Simulation summary

When the reaction SiH2Cl2(g) → SiHCl2* + H* (dissociative adsorption; SiHCl2 goes to the Ge rest atom and H to the Ge adatom) at an adatom and the nearest rest atom (bare Ge and bare Ge) on clean (111) surface of germanium in its 2×2 adatom reconstruction (A = 1.66 nm² per surface cell) is calculated with transition-state theory on rev-vdW-DF2//r2SCAN+rVV10 (remark: r2SCAN+rVV10 missed its lab check on barriers), the log10 of the rate of crossing the barrier in s⁻¹ (from the gas at 1 Torr, per free site, 300 °C) is -2.1, the log10 of the rate of crossing the barrier in s⁻¹ (from the gas at 1 Torr, per free site, 400 °C) is -1.6, the log10 of the rate of crossing the barrier in s⁻¹ (from the gas at 1 Torr, per free site, 500 °C) is -1.2, the log10 of the rate constant of crossing the barrier in s⁻¹ (from the adsorbed state, 300 °C) is 5.8, the log10 of the rate constant of crossing the barrier in s⁻¹ (from the adsorbed state, 400 °C) is 6.6 and the log10 of the rate constant of crossing the barrier in s⁻¹ (from the adsorbed state, 500 °C) is 7.2. We ran r2SCAN+rVV10//rev-vdW-DF2 on H2_ads + Cl_ads -> HCl_ads + H_ads on TaSi2(10-12) (Si-terminated) (remark: not checked against measurements) and found that its reaction energy (each species adsorbed separately) is 0.80 eV. We ran r2SCAN on HSE06 geometries on Mg on Hf's site next to N on O's site in monoclinic HfO2 in P21/c (charge +2, spin 1/2, on the O site with 3 Hf at a mean 2.08 Å, about C1 symmetry, nucleus: N with 2 O at 1.31 to 1.36 Å, 1 Mg at 2.03 Å and 1 Hf at 2.61 Å, part of the defect and with the most spin) (remark: in a test radical the isotropic part was over 25% off the all-electron value) and found that its isotropic ¹⁴N hyperfine coupling a is 41.7 MHz and its axial ¹⁴N hyperfine coupling b (A∥ = a + 2b) is 34.5 MHz. When Ti replacing Mg (Ti_Mg) in MgO (lowest-energy structure taken separately for each charge) is calculated with HSE06 (remark: not checked against measurements), the change in formation energy at a hydrostatic volume change of -1.5% (charge +2, Fermi level at the valence band top) is 47 meV, the change in formation energy at a hydrostatic volume change of +1.5% (charge +2, Fermi level at the valence band top) is -45 meV, the change in formation energy at -2% biaxial strain in the (001) plane in the most favourable orientation (charge +2, Fermi level at the valence band top) is 178 meV, the change in formation energy at +2% biaxial strain in the (001) plane in the most favourable orientation (charge +2, Fermi level at the valence band top) is -36 meV, the change in formation energy at -1% strain under uniaxial stress along [110] in the most favourable orientation (charge +2, Fermi level at the valence band top) is 84 meV and the change in formation energy at +1% strain under uniaxial stress along [110] in the most favourable orientation (charge +2, Fermi level at the valence band top) is 70 meV. We ran HSE06 on H at an interstitial site (H_i) in sinoite (Si2N2O) (charge 0, spin 1/2, about Cs symmetry, nucleus: N with 3 Si at 1.72 to 1.73 Å, 2.55 Å from the atom with the most spin, mean of 2 alike) (remark: this charge is never the stable one) and found that its net p spin on the atom (in its PAW sphere) is 0.021 electrons. We ran r2SCAN on P on Si's site next to interstitial H in zinc-blende SiGe in F-43m (an ordered alloy, charge 0, C3v symmetry, atom: the defect's H, with 1 P as neighbours) (remark: may depend on the cell's size and k-points) and found that its on-site force constant (stiffest axis, with all other atoms held) is 11.4 eV/Å², its on-site force constant (middle axis, with all other atoms held) is 2.95 eV/Å², its on-site force constant (softest axis, with all other atoms held) is 2.91 eV/Å² and its harmonic zero-point energy with H less that with D is 64 meV. We ran HSE06 on Hf0.25Zr0.75O2 in the polar orthorhombic phase (space group Pca2_1, No. 29) with uncompensated V_O on 1.56% of O sites (cell and ions relaxed to zero stress, single Zr24Hf8O63 SQS cell) (remark: not checked against measurements) and found that its computed band gap (counting any defect levels) is 2.34 eV. When the surface reaction CH3C(CH3)NH_ads → CH3C(CH3)N_ads + H_ads on single-crystal W(110) is calculated with harmonic transition-state theory on r2SCAN+rVV10//rev-vdW-DF2 (remark: the same calculation in rev-vdW-DF2 missed its lab check on barriers), the log10 of the forward rate constant in s⁻¹ (200 °C) is 8.1, the log10 of the forward rate constant in s⁻¹ (300 °C) is 9.0, the log10 of the forward rate constant in s⁻¹ (400 °C) is 9.7, the log10 of the backward rate constant in s⁻¹ (300 °C, per site at unit coverages) is -2.7 and the log10 of the reaction probability per collision from the gas (300 °C) is 0.0. We ran LAK on r2SCAN geometries on an O atom (bonded to 2 In and 2 Ga; 2.51 Å from the defect) at an O vacancy holding two H (charge 0; as two H on metals; the missing O was bonded to 1 In and 2 Ga; nearest metals Ga at 2.1 Å, Ga at 2.4 Å, In at 2.5 Å, Ga at 2.9 Å and Ga at 3.3 Å) in non-crystalline In–Ga–Zn oxide with [In]:[Ga]:[Zn] = 1:4:1 (remark: such values missed their lab check; a learned potential made the glass) and found that its quadrupole coupling C_Q of ¹⁷O is -2.59 MHz. We ran PBE0-D3(BJ)//ωB97X-D3(BJ) on the gas-phase dissociation CFCl2I → CFCl2 + I (remark: not checked against measurements) and found that its bond dissociation energy at 0 K is 1.77 eV. When substitutional Y on the Cu site at the 1/2⟨110⟩ edge dislocation in cubic Cu in Fm-3m, No. 225 (1/2⟨110⟩(111) slip system, dislocation line along ⟨112⟩, one defect every 8.7 Å along the dislocation) is calculated with PBEsol, the distance from Y to its nearest atom (at the core) is 2.64 Å, the Löwdin charge of Y (at the core) is -0.69 e, the distance of its best site from the core's centre is 4.3 Å and the excess Voronoi volume of its best site in the clean core is 5.9 %. We ran transition-state theory on r2SCAN+rVV10 on the reaction Mo(CO)6 → Mo(CO)5* + CO* at a full inhibitor layer of pyridine (bound by pyridine → C5H4N* + ½ H2; 4.6 per nm²), less one molecule per cell, on Mo(110) (clean surface) (surface cell area 1.54 nm², p = 10 Pa) (remark: not checked against measurements; from a constrained structure, not a true saddle; the rate leaves out the wait in a deeper state, so may be far too fast; the top may be a constrained point on the way into the layer; with estimated vibrations) and found that its log10 of the prefactor of the reaction from the adsorbed state in s⁻¹ (250 °C) is 10.8, its log10 of the rate constant of the reaction from the adsorbed state in s⁻¹ (250 °C) is 12.1, its log10 of the reverse rate constant in s⁻¹ (250 °C) is -4.5 and its log10 of the reaction probability per collision (250 °C) is -0.6. When scission of surface-bound Al(CH2CHCH2)(C2H5)2 into surface-bound Al(C2H5)2 and CH2CHCH2 on the Al/Ni termination of NiAl(110) is calculated with optB88-vdW//rev-vdW-DF2 (remark: this method puts whole depositions too far uphill), the reaction energy (each species adsorbed separately) is -0.15 eV. When O replacing N (O_N) in c-BN (lowest-energy structure taken separately for each charge) is calculated with DD-r2SCAN (remark: not checked against measurements), the lowest principal value of the elastic dipole (positive if it expands the crystal) (charge -1, Fermi level at the valence band top) is 3.4 eV, the middle principal value of the elastic dipole (positive if it expands the crystal) (charge -1, Fermi level at the valence band top) is 14.1 eV and the highest principal value of the elastic dipole (positive if it expands the crystal) (charge -1, Fermi level at the valence band top) is 18.3 eV. We ran HSE06 on the P-B pair (P_Si–B_Si) in alpha-quartz SiO2 (charge -1, spin 1/2, about C1 symmetry, nucleus: Si with 4 O at 1.60 to 1.63 Å, 3.13 Å from the atom with the most spin) (remark: this charge is never the stable one; the isotropic part lacks core polarization) and found that its principal ²⁹Si hyperfine value (smallest in size) is -8.82 MHz, its principal ²⁹Si hyperfine value (middle in size) is -9.25 MHz and its principal ²⁹Si hyperfine value (largest in size) is -15.7 MHz. When the vacancy-Ti pair (V_C–Ti_Si) in 4H-SiC (4H polytype, charge +1, spin 1/2, on the hexagonal site of C and the quasi-cubic site of Si, about Cs symmetry, nucleus: C with 4 Si at 1.86 to 1.89 Å, 3.64 Å from the atom with the most spin, mean of 2 alike) is calculated with PBEsol on HSE06 geometries, the isotropic ¹³C hyperfine coupling a is 9.05 MHz, the axial ¹³C hyperfine coupling b (A∥ = a + 2b) is 2.57 MHz and the net spin on the atom (in its Voronoi cell) is 0.027 electrons. When an O atom (bonded to 3 In and 1 Ga at 1.94 to 2.36 Å) in non-crystalline In–Ga–Zn oxide with [In]:[Ga]:[Zn] = 2:2:1 (quenched sample no. 1, free of defects) is calculated with r2SCAN with semicore states (remark: such values missed their lab check; a learned potential made the glass), the quadrupole coupling C_Q of ¹⁷O is 2.90 MHz. When the reaction O-H* + O-Zr(C5H5)(NMe2)2* → (O)2Zr(C5H5)(NMe2)* + HNMe2 (later ligand exchange; following O-H* + ZrCp(NMe2)3 → O-Zr(C5H5)(NMe2)2* + HNMe2; the grafted Zr is bonded to one O and two OH of the surface) on hydroxyl-terminated α-Al2O3(0001), 15.3 bridging OH per nm² (A = 1.37 nm² per surface cell) is calculated with rev-vdW-DF2//r2SCAN+rVV10 (remark: r2SCAN+rVV10 missed its lab check on barriers; no saddle was found), the overall barrier (largest rise from any state to a later one, desorption included) is 0.53 eV. We ran transition-state theory on RPBE with r2SCAN+rVV10's prefactor on an isolated Ir adatom on Ir(111) with in-surface Zr at a concentration of 1/4 ML (remark: not checked against measurements; functionals disagree on its spin; the added element's arrangement is assumed; the prefactor is assumed, and may be tenfold off) and found that its rate per path of exchange with a surface atom (25 °C) is 2.3e-06 s⁻¹, its rate per path of exchange with a surface atom (100 °C) is 0.0089 s⁻¹, its rate per path of exchange with a surface atom (250 °C) is 110 s⁻¹ and its rate per path of exchange with a surface atom (400 °C) is 20000 s⁻¹. We ran PBE0-D3(BJ)//ωB97X-D3(BJ) on the gas-phase dissociation MoHCl2 → MoHCl + Cl (remark: not checked against measurements) and found that its bond dissociation energy at 0 K is 3.92 eV. When the reaction [C2H3O2]* + MoO2Cl2 → Cl* + [C2H3O2]MoO2Cl* at a full inhibitor layer of acetic acid (bound by AcOH + OH* → C2H3O2* + H2O; 4.1 per nm²), less one molecule per cell, on a-TiO2 slab with 4.1 surface OH per nm² (A = 1.46 nm² per cell) is calculated with rev-vdW-DF2//r2SCAN+rVV10 (remark: not checked against measurements; one patch of a glass that a learned potential made), the reaction energy (from the separated reactants to the adsorbed products) is -0.45 eV. We ran r2SCAN + a Boltzmann size-effect model on epsilon-SnCu3 in Pmmn, No. 59 (top-surface normal (001), J ∥ [100], single crystal, p = 0, b > a setting) (remark: not checked against measurements; its bulk resistivity comes from a calculation that missed its lab check) and found that its square-wire resistivity at 295 K (5 nm wide) is 22.9 μΩ cm, its square-wire resistivity at 295 K (10 nm wide) is 14.1 μΩ cm and its square-wire resistivity at 295 K (20 nm wide) is 9.59 μΩ cm. We ran transition-state theory on HSE06-D3(BJ)//r2SCAN+rVV10 on the reaction [C4H9O3P]H* + HfCl4 → [C4H9O3P]HfCl3* + HCl at a full inhibitor layer of butylphosphonic acid (bound by BuPO3H2 + OH* → PC4H10O3* + H2O; 3.4 per nm²), less one molecule per cell, on amorphous MoO3 with 4.1 OH per nm² (a model of molybdenum's native oxide) (1.46 nm² cell, gas at 10 Pa) (remark: not checked against measurements; a structure isn't fully relaxed; from a constrained structure, not a true saddle; one patch of a glass that a learned potential made; the reference layer relaxed to a lower form; with estimated vibrations) and found that its log10 of the rate constant of the reaction from the adsorbed state in s⁻¹ (250 °C) is 8.9. We ran PBEsol on Co replacing Al (Co_Al) in tetragonal Al2Cu in I4/mcm, No. 140 (remark: not checked against measurements; it's magnetic in only some functionals) and found that its formation energy relative to that of Co's most stable site (extreme Cu-rich limit, where a native defect costs no energy) is 0.99 eV, its formation energy relative to that of Co's most stable site (extreme Al-rich limit, where a native defect costs no energy) is 2.33 eV and its formation energy relative to that of Co's most stable site (chemical potentials midway between their two extremes) is 1.66 eV.